First-principles data

* a-GaZnO (Ga:Zn = 1:1), Zn atom (bonded to 4 O; 3.23 Å from the defect) at an O vacancy holding two H (charge +2; as one H on metal and a hydroxyl; the missing O was bonded to 1 Ga and 2 Zn; nearest metals Ga at 1.7 Å, Zn at 2.1 Å, Zn at 2.1 Å, Zn at 2.9 Å and Zn at 3.8 Å): HSE06 on r²SCAN geometries (remark: such values missed their lab check; a learned potential made the glass; the sign means little, as η is near 1) electric quadrupole interaction constant C_Q(⁶⁷Zn) 29.8 MHz
* alpha-quartz silica (P3₂21, #154), substitutional S on the O site neighboring substitutional Mg on the Si site (S_O–Mg_Si), charge -1, spin 1/2, about C1 symmetry, nucleus: S with 1 Si at 2.08 Å and 1 Mg at 2.53 Å, part of the defect and with the most spin: PBEsol on HSE06 geometries Voronoi atomic spin population ρ 0.688 electrons
* monoclinic HfO2 (P21/c), Ba on Hf's site next to Ti on Hf's site, charge -2: r²SCAN (remark: such values missed their lab check) O 1s EB(defective) − EB(pristine) in the initial-state picture for an atom 1.1 Å from the defect centre -0.21 eV, O 1s EB(defective) − EB(pristine) in the initial-state picture for an atom 2.0 Å from the defect centre 0.01 eV, O 1s EB(defective) − EB(pristine) in the initial-state picture for an atom 2.3 Å from the defect centre 0.09 eV, O 1s EB(defective) − EB(pristine) in the initial-state picture for an atom 2.7 Å from the defect centre -0.73 eV, O 1s EB(defective) − EB(pristine) in the initial-state picture for an atom 3.0 Å from the defect centre -0.34 eV, O 1s EB(defective) − EB(pristine) in the initial-state picture for an atom 3.3 Å from the defect centre -0.64 eV
* hydroxylated anatase TiO2(001), with 4.7 terminal OH per nm², surface Ti atom (bonded to 5 O, and to N of the adsorbate; 1.6 Å below the adsorbate-free surface's top heavy atom) beside intact adsorbed benzotriazole, coverage 0.78 per nm²: r²SCAN+rVV10 (remark: the real surface's full reconstruction is left out) shortest Ti–O bond length 1.84 Å, maximum bond distance r_max(Ti–O) 1.97 Å, distance from surface Ti to the bonded N atom of the adsorbate 2.35 Å
* 2H-aluminum nitride, substitutional Hg on the Al site (Hg_Al), charge 0, spin 1/2, about C3v symmetry, nucleus: Hg with 4 N at 2.16 to 2.27 Å, part of the defect, 2.27 Å from the atom with the most spin: HSE (remark: the isotropic part lacks core polarization) A_iso(¹⁹⁹Hg) -1320 MHz, anisotropic ¹⁹⁹Hg hyperfine constant b (A∥ = a + 2b) 132 MHz
* Si3N4 on the polar faces of GaN, N atom (bonded to 3 Si at 1.71 to 1.80 Å; 0.0 Å from the defect's centre; 3.2 Å into the amorphous Si3N4 from the interface at the Ga face (0001) of GaN) at an N dangling bond (backed by two Si) (charge -1; 3.2 Å into the amorphous Si3N4 from the interface at the Ga face (0001) of GaN) in a stack: HSE06 ΔSCF (remark: atoms' shifts narrowly missed their lab check; one small model of the interface; the defect has rebonded away from its first site; includes this model's interface dipole) N 1s core-level shift relative to the mean binding energy inside defect-free GaN -0.70 eV
* one Xe atom on free-standing monolayer h-BN with a triangular 16-atom hole (ten B and six N) whose 12 rim atoms are replaced by O, physisorbed on the upper side of the relaxed defect, whose two faces are inequivalent: r²SCAN+rVV10 height above the sheet's mid-plane 0.85 Å, radial distance from the surface normal through the defect centre 0.00 Å, partial charge on Xe (Bader) 0.01 e, nearest-neighbor distance from guest Xe to sheet O 3.98 Å, maximum displacement magnitude u_max among sheet atoms 0.04 Å, total magnetic moment 0.00 Bohr magnetons
* Nb diffusion along the Σ7 (321)[-111] symmetric tilt grain boundary in bcc Mo: GGA-PBEsol (remark: the same calculation in r2SCAN missed its lab check) activation energy for diffusion along [1̄11] (including any defect formation energy) 3.08 eV, activation energy for diffusion along [14̄5] (including any defect formation energy) 3.61 eV
* bare α-Al2O3(0001), band of the antisymmetric C-H stretch of CH3 bonded to N (the lower in wavenumber of 2 such; 2 modes per cell) at the reacting site after the step SiMe2(NMe2)2 → SiMe2(NMe2)* + NMe2*, 1.4 nm² cell: r²SCAN+rVV10 (remark: not checked against measurements; other bonds also changed, which the equation doesn't show; the product may have lower forms) infrared intensity I⊥ (per cell, field perpendicular to the surface plane) 7.8 km/mol
* Cl_O in amorphous In-Ga-Zn-O (In:Ga:Zn = 4:1:1), O site, first-shell In at 2.12, 2.15, 2.17 and 2.20 Å in the undefected cell: HISS (remark: a learned potential made the glass; not checked against measurements; one site in one model; includes a lasting rearrangement of the glass) Fermi level, counted upwards from the conduction band minimum, at which the ion takes two electrons and parts into a neutral O vacancy and a distant ion (charge +1) 1.00 eV
* NbAl₃ (niobium trialuminide) (I4/mmm, #139), D0₂₂ structure, uniaxial compression along [100], other stresses relaxed: GGA-PBEsol (remark: past the first instability in r2SCAN) compressive Cauchy stress at a compressive strain of 12% 22.0 GPa, compressive Cauchy stress at a compressive strain of 12.5% 21.9 GPa, compressive Cauchy stress at a compressive strain of 13% 20.9 GPa, compressive Cauchy stress at a compressive strain of 14% 17.1 GPa
* Si₀.₅Ge₀.₅(100)(2×1) with two H per dimer (one on each atom), etch step H(g) → H (on the site's neighbour Si), with none of the surface's bonds parted (the first reaction of H• near the Si-Si back bond of (*Si)2SiH2; once the site has reacted with 1 H2), near the site: one Si that starts bonded to Si at 2.35, Si at 2.36, Si at 2.39 and Ge at 2.41 Å, 1.22 nm² cell: r²SCAN+rVV10 (remark: not checked against measurements; one random arrangement of the alloy) relative energy of the product (separated reactants = 0) -0.80 eV
* interstitial O in the near-interface region of the Al₂O₃/Ga-terminated GaAs(001) system, 8.1 Å into the GaAs from interface 2, the lower cation-terminated (001) face of GaAs against Al2O3, bonded to 1 As + 1 Ga at charge 0, bonded to 4 Ga at charge -2: HSE (remark: one site in one model; shallow levels aren't counted) stable charge state at the VBM of GaAs 0.00 e, charge state with the lowest formation energy for EF at the CBM of GaAs -2 e
* CuAu-I ordered InGaAs₂ (P4̄m2, #115), Ga vacancy neighboring substitutional Te on the As site (V_Ga–Te_As), In and Ga in alternate (001) planes (the real alloy is mostly random), charge -2, atom: In with 3 As at 2.62 to 2.63 Å and 1 Te at 2.80 Å, 2.8 Å from the defect: PBEsol ΔSCF on r²SCAN geometries (remark: such values missed their lab check, which had only other elements; one k-point can split like atoms by about 0.3 eV) In 3d BE shift vs. pristine crystal -0.24 eV
* the reaction SiI2CH3* → SiICH3* + I* on Si/Ti-terminated Ti5Si3(0001): optB88-vdW//rev-vdW-DF2 (remark: not checked against measurements; the program warned about an electronic state) reaction energy at infinite separation of the adsorbed species -1.23 eV
* Ru(CH₂CHCHCH₂)(CO)₂ + N₂O → RuO(CH₂CHCHCH₂)(CO)₂ + N₂ (O transfer, gas phase): ωB97X-D3(BJ) first reactant's Hirshfeld charge on ruthenium 0.31 e, bond distance d(N–O) (reactant 2, reacting bond) 1.18 Å, Mayer bond order in reactant 2 of the N–O bond involved in the reaction 1.74, Hirshfeld atomic charge of N at the reaction center in reactant 2 0.22 e
* CHCC–H bond-breaking step CH₂CC* → CHCC* + H* on Al-terminated D023-ZrAl₃(110): harmonic transition-state theory on rev-vdW-DF2 (remark: this method missed its lab check on barriers; a lower minimum than the products' lies just after the saddle) common logarithm of the rate constant of the back reaction in s⁻¹ per site, at 300 °C and unit coverages 2.8
* aqueous conversion of [Ce(C6H6O7)(H2O)6]⁺ (capped square antiprismatic, doublet, ligand bound by 1 alcohol OH and 2 carboxyl O, protonated at carboxyl O and coordinated alcohol O) to [Ce(C6H6O7)(H2O)5]⁺ (dodecahedral, doublet, ligand bound by 1 alcohol OH and 2 carboxyl O, protonated at carboxyl O and coordinated alcohol O), balanced by liquid water; ligand, in any protonation state: citrate: LC-ωPBE-D3(BJ)/SMD//B3LYP-D4 with no outer waters (remark: not checked against measurements) ΔG° at 25 °C -6.8 kJ mol⁻¹
* first activated complex formed as H₃PO₄ breaks the Si–N bond of Si(NH₂)₃–NH₂ (a cluster mimicking silicon nitride) in aqueous medium, no further explicit waters, etchant at 1 mol/L, associative path; at this point: Si-O forms and H transfer: B3LYP-D4/C-PCM Si–N(leaving group) distance 1.890 Å, magnitude of the unstable-mode frequency 72 cm⁻¹, Si···O distance for the bond being formed 2.622 Å, bond angle between the attacking and departing groups 169 degrees
* otherwise H-covered 3C-SiC(001)-2×1, reaction H(g) + CH3* → CH4(g) (abstraction by a radical) at a surface Si atom, a neighbouring Si bears H, 1.52 nm² cell: r²SCAN+rVV10 ZPE correction to the apparent activation barrier, measured from the separated reactants 0.07 eV, change in the reaction energy on including ZPE, for separated reactants going to separated products 0.20 eV
* a-InGaO (In:Ga = 1:2), In atom (neighbours O at 2.14, 2.15, 2.20 and 2.22 Å; H at 2.42 Å; nearest metal Ga at 3.02 Å; 2.26 Å from the defect) with the most spin in its sphere at an O vacancy holding one H (charge 0; as H on metal; the missing O was bonded to 1 In and 3 Ga; nearest metals Ga at 1.4 Å, Ga at 2.2 Å, In at 2.3 Å, Ga at 2.7 Å and Ga at 3.3 Å): LAK on r²SCAN geometries (remark: a learned potential made the glass; it may ionize in a larger cell; this form is never the stable one in HSE06) l = 0 component of the spin population in the atom's PAW augmentation sphere 0.183 electrons, p-electron spin moment of the atom within its PAW sphere 0.074 electrons, d component of the site-projected spin magnetisation (PAW sphere) 0.003 electrons
* silicon (001) (clean, 2x1 reconstruction), band of the antisymmetric deformation of SiH3 bonded to Si (2 modes per cell) at the reacting site after the step SiH4(g) → SiH3* + H* (at the two atoms of one dimer (bare Si and bare Si)), A_cell = 2.4 nm²: GGA-PBEsol (remark: not checked against measurements; the product may have lower forms) infrared intensity I⊥ (per cell, field perpendicular to the surface plane) 2.7 km/mol
* breaking of the Ta-O bond in a cluster model of Ta₂O₅, TaO(OH)₂-OTaO(OH)₂, on reaction with H₂SO₄ in the aqueous phase, with 3 extra explicit solvent waters and 1 molar etchant (already assembled), an alternative to the lowest-lying pathway found, new ligand first attaches to the metal center: r²SCAN-D4/SMD//B3LYP-D4 (remark: this method missed its lab check; the metal has fewer neighbors than in many solids, so may react far more easily than its film; the metal may hold too few waters; ωB97M-V's barriers on metals are below measured ones; forms with a further bridge, which can be much lower, were left out) overall free-energy barrier ΔG‡ (25 °C, largest climb from the reactants or any earlier minimum) 57.0 kJ mol⁻¹
* dissociation of [Ba(H₃SiO₄)(H₂O)₈]⁺ into [Ba(H₂SiO₄)(H₂O)₈] and H⁺ in aqueous solution, ligand, in any protonation state: silicate: PBE0-D3(BJ)/SMD//B3LYP-D4 with no outer waters and a literature proton hydration energy (remark: the same calculation in ωB97M-V/SMD missed its lab check; the method's mean absolute error on like measurements is 4.1 log units) −log₁₀ Ka (T = 25 °C) 16.9